BiNa2SbS4 (P21/m) was studied in DFT (r2SCAN), where its electronic permittivity equals 7.58, its lowest optical vibration at Γ equals 6 cm⁻¹, its highest vibration at Γ, with the longitudinal shift equals 311 cm⁻¹ and its mean frequency of the polar vibrations equals 6 cm⁻¹. Fe2Ni (Immm) was studied in G0W0 from PBEsol, where its lifetime of electrons at 2 eV by G0W0 from PBEsol equals 2.2 fs, its inelastic mean free path of electrons at 2 eV by G0W0 from PBEsol equals 0.9 nm, its inelastic mean free path of electrons at 5 eV by G0W0 from PBEsol equals 1.2 nm, its lifetime of holes at 2 eV by G0W0 from PBEsol equals 2.9 fs, its inelastic mean free path of holes at 2 eV by G0W0 from PBEsol equals 0.6 nm and its ratio of majority to minority electrons' paths at 2 eV by G0W0 from PBEsol equals 27.0. Ru2Ba3O10 (P3) was studied in DFT (r2SCAN) (remark: the magnetic order is undecided), where its net moment equals 0.13 μB/atom. Within DFT (r2SCAN), BaSbO3 (R-3) is found to have a net moment of 0.00 μB/atom.